First-principles data

| Crystal | Space group | System | Method | Result |
|---|---|---|---|---|
| Zr8CuRuRh2 | I4/mmm | - | DFT (PBEsol) | lowest optical-branch frequency at the BZ center (negative for an imaginary mode) 72.54 cm-1 |
| InPdRuLi | #216 | - | DFT (PBEsol) | lowest optical-branch frequency at the BZ center (negative for an imaginary mode) 151.3 cm-1 |
| ordered Ga0.6In0.4Bi | #119 | - | PET-OMAD-S (machine-learned potential) | lowest optical-branch frequency at the BZ center (negative for an imaginary mode) 25.06 cm-1 |
| GaNaAs | #12 | -3% biaxial strain parallel to (001) | HSE06 hybrid DFT | lowest optical-branch frequency at the BZ center (negative for an imaginary mode) 79.65 cm-1 |
| InAuAt4 | #82 | - | PET-MAD-S 1.6 (machine-learned potential) | lowest optical-branch frequency at the BZ center (negative for an imaginary mode) 15.35 cm-1 |
| Zn4PbTe5 | #44 | - | r2SCAN meta-GGA | lowest optical-branch frequency at the BZ center (negative for an imaginary mode) 20.62 cm-1 |
| Cu3ScMg2 | #123 | - | MACE-MPA-0 (machine-learned potential) | lowest optical-branch frequency at the BZ center (negative for an imaginary mode) 93.05 cm-1 |
| BaCd3Te4 | Cmmm | - | DFT (PBEsol) | lowest optical-branch frequency at the BZ center (negative for an imaginary mode) -62.21 cm-1 |
| NiPtAg2O4 | P2/m | +3% uniaxial strain along [010] | HSE06 hybrid DFT | lowest optical-branch frequency at the BZ center (negative for an imaginary mode) 28.46 cm-1 |
| HgK2Rb2P2 | #166 | - | DFT (PBEsol) | lowest optical-branch frequency at the BZ center (negative for an imaginary mode) 42.25 cm-1 |
| Tl2CsI3 | #164 | cell parameters taken from CsK2I3 | PET-OMAD-S (machine-learned potential) | lowest optical-branch frequency at the BZ center (negative for an imaginary mode) 25.26 cm-1 |
| CdSbO2F | P21/m | +0.5% biaxial strain in the (100) plane | r2SCAN+D3(BJ) | lowest optical-branch frequency at the BZ center (negative for an imaginary mode) 19.52 cm-1 |
| MgBa2N6C6O6 | #148 | - | MACE-MPA-0 (machine-learned potential) | lowest optical-branch frequency at the BZ center (negative for an imaginary mode) 64.34 cm-1 |
| Bi3K3Te2SSe3 | #8 | - | PET-OMat-S (machine-learned potential) | lowest optical-branch frequency at the BZ center (negative for an imaginary mode) 41.67 cm-1 |
| Al2Co3V | #123 | - | SevenNet-0 (machine-learned potential) | lowest optical-branch frequency at the BZ center (negative for an imaginary mode) 125.6 cm-1 |
| lead diselenide (PbSe2) | #140 | at p = 0.5 GPa | MACE-MPA-0 (machine-learned potential) | lowest optical-branch frequency at the BZ center (negative for an imaginary mode) -33.94 cm-1 |
| InRuSc2 | #123 | at p = 1.5 GPa | r2SCAN meta-GGA | lowest optical-branch frequency at the BZ center (negative for an imaginary mode) 113.6 cm-1 |
| PtPdZn8 | #83 | - | r2SCAN meta-GGA | lowest optical-branch frequency at the BZ center (negative for an imaginary mode) 89.01 cm-1 |
| La4CuIn3 | Pmm2 | -0.5% uniaxial strain along [010] | PET-OMat-S (machine-learned potential) | lowest optical-branch frequency at the BZ center (negative for an imaginary mode) 20.77 cm-1 |
| CuIrSc2 | #225 | - | DFT (PBEsol) | lowest optical-branch frequency at the BZ center (negative for an imaginary mode) 104.4 cm-1 |
| CsCdGaCl6 | P312 | - | DFT (PBEsol) | lowest optical-branch frequency at the BZ center (negative for an imaginary mode) 44.77 cm-1; average high-frequency dielectric constant 2.851; directionally averaged long-wavelength refractive index 1.688; Δn (n_e − n_o) -0.120 |
| Ga3La2Mg | #123 | - | PET-OMat-S (machine-learned potential) | lowest optical-branch frequency at the BZ center (negative for an imaginary mode) 60.64 cm-1 |
| ordered Mg0.5Zn0.5Cu | #225 | - | PET-OMAD-S (machine-learned potential) | lowest optical-branch frequency at the BZ center (negative for an imaginary mode) 114.0 cm-1 |
| V3HfP2 | #107 | -0.75% biaxial strain parallel to (110) | DFT (PBEsol) | lowest optical-branch frequency at the BZ center (negative for an imaginary mode) 127.3 cm-1 |
| NiTi2 | #139 | biaxially strained by +2.4% in the (001) plane, cell otherwise fixed | DFT-LDA | lowest optical-branch frequency at the BZ center (negative for an imaginary mode) 161.4 cm-1 |
| TiVCN | #160 | at p = 7.5 GPa | HISS | lowest optical-branch frequency at the BZ center (negative for an imaginary mode) 212.7 cm-1 |
| Ba4SbBiO | #107 | - | r2SCAN meta-GGA | lowest optical-branch frequency at the BZ center (negative for an imaginary mode) 47.28 cm-1; average lattice thermal conductivity at room temperature 1.218 W/m-K; κ_lat ⊥ c at room temperature 1.394 W/m-K; lattice contribution to the c-axis thermal conductivity at room temperature 0.867 W/m-K; directionally averaged lattice thermal conductivity at room temperature without isotope scattering 1.220 W/m-K |
| HgCuAgSiSe4 | #82 | - | r2SCAN meta-GGA | lowest optical-branch frequency at the BZ center (negative for an imaginary mode) 23.94 cm-1 |
| dichlorodifluoromethane (CCl2F2) | #43 | at p = 1.5 GPa | HSE06+D3(BJ) | lowest optical-branch frequency at the BZ center (negative for an imaginary mode) 27.27 cm-1 |
| ordered Cd0.75Hg0.25Te | #160 | - | PET-MAD-S 1.6 (machine-learned potential) | lowest optical-branch frequency at the BZ center (negative for an imaginary mode) 11.17 cm-1 |
| Zr3Si5 | #189 | - | MACE-MPA-0 (machine-learned potential) | lowest optical-branch frequency at the BZ center (negative for an imaginary mode) 112.7 cm-1 |
| ordered In0.75Ga0.25Sb | #215 | - | BEEF-vdW | lowest optical-branch frequency at the BZ center (negative for an imaginary mode) 33.23 cm-1 |